{"compound": "InGaZnO4", "space_group": "P2/m", "system": "Li_Zn-Hf_In complex, Ga and Zn ordered in rows, charge +1, spin 1/2, on the In site with 6 O at a mean 2.19 Å, about C1 symmetry, nucleus: Ga with 5 O at 1.86 to 2.11 Å, 1.97 Å from the atom with the most spin, the higher in isotropic coupling's size of 2 such", "method": "PBEsol on HSE06 geometries", "quadrupole coupling eQVzz/h of ⁶⁹Ga [MHz]": 14.9, "net spin on the atom (in its Voronoi cell) [electrons]": -0.006}
{"compound": "fcc Ag(111) / bcc W(110) junction", "system": "listed from the bottom up, matched at 14:15 surface cells, strained by up to 1.6%, close-packed rows parallel", "method": "r²SCAN", "remark": "an idealized interface", "interlayer spacing (between the lower Ag and the upper W) [Å]": 2.44, "shortest Ag-W distance (between the lower Ag and the upper W) [Å]": 2.83}
{"compound": "gaseous CoCp(CO)(NCMe)⁺", "system": "doublet, cation of: (acetonitrile)(carbonyl)(cyclopentadienyl)cobalt", "method": "ωB97X-D3(BJ)", "Hirshfeld spin population on the carbonyl ligand": 0.00, "Hirshfeld spin population on the acetonitrile ligand": 0.02}
{"compound": "glassy Ga2O3", "system": "O atom (bonded to 3 Ga; 2.67 Å from the defect) at an O vacancy holding one H (charge -1; as H on metal; the missing O was bonded to 3 Ga; nearest metals Ga at 1.4 Å, Ga at 1.5 Å, Ga at 2.6 Å, Ga at 2.8 Å and Ga at 3.4 Å)", "method": "r²SCAN", "remark": "such values missed their lab check; a learned potential made the glass; the structure isn't a minimum in HSE06; metals trap two of the electrons", "quadrupole coupling C_Q of ¹⁷O [MHz]": 5.50, "field-gradient asymmetry η": 0.41}
{"compound": "rutile SnO2", "space_group": "P4_2/mnm", "system": "Ag_Sn defect, charge -1, spin 1, about D2h symmetry, nucleus: Sn with 6 O at 2.02 to 2.08 Å, 3.19 Å from the atom with the most spin, mean of 2 alike", "method": "HSE", "net spin on the atom (in its Voronoi cell) [electrons]": -0.001, "net s spin on the atom (in its PAW sphere) [electrons]": -0.004, "net d spin on the atom (in its PAW sphere) [electrons]": 0.001, "net f spin on the atom (in its PAW sphere) [electrons]": 0.001}
{"compound": "4H-SiC", "system": "Cl_C-Al_Si complex, in its lowest form at each charge", "method": "HSE", "remark": "not checked against measurements", "change in formation energy at a hydrostatic volume change of -1.5% (charge +1, Fermi level at the valence band top) [meV]": 301, "change in formation energy at a hydrostatic volume change of +1.5% (charge +1, Fermi level at the valence band top) [meV]": -297, "change in formation energy at -2% biaxial strain in the (001) plane (charge +1, Fermi level at the valence band top) [meV]": 894, "change in formation energy at +2% biaxial strain in the (001) plane (charge +1, Fermi level at the valence band top) [meV]": -749, "change in formation energy at -1% strain under uniaxial stress along [100] in the most favourable orientation (charge +1, Fermi level at the valence band top) [meV]": 213, "change in formation energy at +1% strain under uniaxial stress along [100] in the most favourable orientation (charge +1, Fermi level at the valence band top) [meV]": -141}
{"compound": "F-terminated m-HfO2(-111) (18.3 F nm⁻²)", "system": "surface Hf atom (bonded to 4 F and 4 O; 2.3 Å below the adsorbate-free surface's top heavy atom) beside intact adsorbed BF3, coverage 0.76 per nm²", "method": "PBEsol ΔSCF on r2SCAN+rVV10 geometries", "remark": "its lab check passed, but had no case like this; the surface is metastable, as it has a lower form; a bond of the surface opens; less sure for a transition metal in a compound", "core-level Hf 4f7/2 binding-energy shift (relative to the substrate's own line) [eV]": 1.25}
{"compound": "Mg3CdTe4", "space_group": "P-43m", "system": "Li on Mg's site, an ordered alloy, with the pure elements as reservoirs", "method": "r2SCAN+rVV10 with HSE06 band edges", "remark": "not checked against measurements", "formation energy with Fermi level in mid gap [eV]": 0.52, "most stable charge with Fermi level in mid gap [e]": -1}
{"compound": "ZnO(10-10) (wurtzite, clean surface)", "system": "C atom (bonded to 3 H and O) of intact adsorbed MeOH, coverage 0.75 per nm²", "method": "r2SCAN+rVV10", "shortest bond length C-H [Å]": 1.09, "longest bond length C-H [Å]": 1.10, "bond length C-O [Å]": 1.44, "height above the adsorbate-free surface's top heavy atom [Å]": 2.4}
{"compound": "a-SiO2 with surface Si–CH3 groups (4.1 nm⁻²)", "system": "one impact of a neutral 25 eV Xe atom, incident along the normal, on a line that passes 0.98 Å from H 1.2 Å above the top and 1.54 Å from H 1.4 Å above the top, slab at 0 K, at the moment of the greatest force on the projectile", "method": "r2SCAN molecular dynamics", "remark": "one trajectory, not a mean; a learned potential made the glass", "force on the projectile [eV/Å]": 9.3, "distance from the projectile to the nearest H atom [Å]": 2.07, "depth of the projectile (below the host's highest atom, negative above it) [Å]": -1.84}
{"compound": "A-type La2O3", "system": "Y_La-Y_La complex, charge +1, spin 1/2, about Cs symmetry, nucleus: La with 7 O at 2.31 to 3.07 Å, 3.07 Å from the atom with the most spin, mean of 2 alike", "method": "DD-PBE0 on HSE06 geometries", "net spin on the atom (in its Voronoi cell) [electrons]": 0.002}
{"compound": "lone lead atom on a free-standing one-layer 1T-HfS2 membrane with two S vacancies, one in each face and as near each other as possible", "method": "HSE06+rVV10 on r2SCAN+rVV10 geometries", "remark": "the same calculation in r2SCAN+rVV10 missed its lab check", "binding energy (at its deepest site, against the free atom, positive if bound) [eV]": 2.92, "energy relative to the free atom (at the transition state for passing through) [eV]": -2.01, "energy relative to an adatom on the pristine sheet (at its deepest site) [eV]": -1.11, "energy relative to an adatom on the pristine sheet (at the transition state for passing through) [eV]": -0.20}
{"compound": "supported Mg_5 on the bare CoSi2(111) surface terminated by the Si-Co-Si trilayer", "system": "lowest form found, unreacted with the surface", "method": "RPBE", "remark": "the same calculation in r2SCAN+rVV10 missed its lab check; a larger cell may hold a lower, longer shape", "binding energy per atom against isolated adatoms (positive if bound) [eV]": -0.67, "energy to detach one atom as an isolated adatom [eV]": -1.50, "energy per atom relative to the bulk metal [eV]": -0.32, "binding energy per atom against free atoms (positive if bound) [eV]": 1.65, "energy to split into adsorbed clusters of 3 and 2 atoms [eV]": -1.98}
{"compound": "clean Ru(0001)", "system": "ordered monolayer of the phosphonic acid C6H6F9O3P (R-PO(OH)2 → RPO3H* + ½ H2, R = 1H,1H,2H,2H-perfluorohexyl), 2.65 molecules per nm², 1 per cell", "method": "BEEF-vdW on rev-vdW-DF2 geometries", "remark": "not checked against measurements", "reaction energy per molecule (from the uncoated surface and the gas, negative if favourable) [eV]": -1.71, "work function of the uncoated surface [eV]": 5.24}
{"compound": "corundum (Al2O3)", "system": "Ir_i defect, charge +2, spin 1/2, about Ci symmetry, nucleus: Al with 6 O at 1.78 to 2.15 Å, 2.29 Å from the atom with the most spin, mean of 2 alike", "method": "HSE", "remark": "the isotropic part lacks core polarization", "isotropic ²⁷Al hyperfine coupling a [MHz]": -10.7, "axial ²⁷Al hyperfine coupling b (A∥ = a + 2b) [MHz]": 0.84}
{"compound": "gas-phase dissociative electron attachment e⁻ + Ir(iPr-amd)(C2H4) → Ir(C2H4) + iPr-amd⁻", "system": "iPr-amd: N,N'-diisopropylacetamidinato", "method": "B2GP-PLYP-D3(BJ)//ωB97X-D3(BJ)", "remark": "not checked against measurements", "thermochemical threshold energy at 0 K [eV]": 1.99}
{"compound": "gaseous Co(acac)(C2H4)⁺", "system": "quartet, cation of: (acetylacetonato)(ethylene)cobalt", "method": "ωB97X-D3(BJ)", "Co-O distance (center to ligand) [Å]": 1.854, "shortest Co-C distance (center to ligand) [Å]": 2.221, "longest Co-C distance (center to ligand) [Å]": 2.267, "smallest C2H4-Co-O angle [degrees]": 127, "largest C2H4-Co-O angle [degrees]": 129, "O-Co-O angle [degrees]": 99}
{"compound": "HfN", "space_group": "Fm-3m", "system": "free-standing (100) nanofilm (thickness 1.13 nm), 5 atomic layers, 300 K, current along [011]", "method": "RPBE on rescaled r2SCAN geometries", "remark": "not checked against measurements", "ballistic conductance per width [G₀/nm]": 13.8, "ballistic conductance per cross-sectional area [×10¹⁵ S/m²]": 0.939, "ratio to the bulk's ballistic conductance per area": 0.830, "ratio to the bulk's conductivity (at the same constant relaxation time)": 0.707}
{"compound": "an O vacancy near the interface of amorphous La2O3 on amorphous SiO2", "system": "1.2 Å into the amorphous SiO2 from interface 1, total charge 0, reaction: Si-Si + HF → Si-F + H-Si", "method": "r2SCAN + transition-state theory with a kT/h prefactor", "remark": "one path at one site in one model; may include a change elsewhere in the stack; the products have a lower arrangement; not checked against measurements", "log10 of the zero-point-corrected reverse rate per second (at 125 °C)": -20.0, "log10 of the zero-point-corrected reverse rate per second (at 400 °C)": -6.3}
{"compound": "fluorinated monoclinic HfO2(-111) surface at a F coverage of 18.3 nm⁻²", "system": "reaction Hf(dmae)2* + 2 F* → Hf vacancy + HfF2(dmae)2(g) (dmae = 2-dimethylaminoethoxide) at a top Hf atom (originally bonded to 6 F; already out on the surface, 6.3 Å from its lattice site), in a rebuilt form of the surface, 1.31 nm² cell", "method": "r2SCAN+rVV10", "remark": "not checked against measurements; includes a rearrangement of the surface; the last uptake includes an O atom's return to its site; the surface has many rebuilt forms, and lower ones may exist; the surface is metastable, as it has a lower form", "desorption energy of the etch product [eV]": 3.91}
{"compound": "Ti2N", "space_group": "P4_2/mnm", "system": "Bi_Ti defect", "method": "r²SCAN", "remark": "not checked against measurements", "solution energy (against bulk Bi and bulk Ti) [eV]": 5.66}
{"compound": "near-interfacial O-DB (backed by 2 Hf, H added) in the amorphous HfO2/1L-WS2 stack", "system": "1.4 Å into the amorphous HfO2 from interface 2", "method": "r2SCAN+rVV10", "remark": "one site in one model; a lower structure may be missing; not checked against measurements", "binding energy (positive if bound) relative to a free H atom (charge 0 before and after) [eV]": 5.26, "binding energy (positive if bound) relative to a free H atom (Fermi level at the VBM of monolayer WS2) [eV]": 4.96, "binding energy (positive if bound) relative to a free H atom (Fermi level at mid-gap of monolayer WS2) [eV]": 4.10, "binding energy (positive if bound) relative to a free H atom (Fermi level at the CBM of monolayer WS2) [eV]": 3.25}
{"compound": "SiO2/GaN(1-100) stack", "system": "Ga atom (bonded to 3 N at 1.91 to 1.95 Å; 1.9 Å from the defect's centre; 3.5 Å into the GaN from the interface) at an N vacancy (charge +1; 4.4 Å into the GaN from the interface) in a stack", "method": "r2SCAN ΔSCF on HSE06 geometries", "remark": "atoms' shifts narrowly missed their lab check; one small model of the interface", "core-level Ga 2p binding-energy shift (relative to the same atom without the defect) [eV]": 0.59}
{"compound": "the aqueous cleavage of the Si-N bond of Si(OH)3-N(CH3)SiH3 (a cluster model of SiCN) by HF with H3O⁺", "system": "3 further explicit waters, etchant at 1 mol/L, its parts already together, associative path", "method": "PBE0-D3(BJ)/SMD//B3LYP-D4", "remark": "this method missed its lab check", "Gibbs energy of the reactant complex relative to the separated reactants (25 °C) [kJ/mol]": 0.1, "Gibbs energy of the first transition state relative to the separated reactants (Si-F forms and H transfer, 25 °C) [kJ/mol]": 20.0, "Gibbs energy of the intermediate relative to the separated reactants (adduct, 25 °C) [kJ/mol]": -25.8, "Gibbs energy of the second transition state relative to the separated reactants (Si-N breaks, 25 °C) [kJ/mol]": -0.4, "Gibbs energy of the product complex relative to the separated reactants (25 °C) [kJ/mol]": -79.8}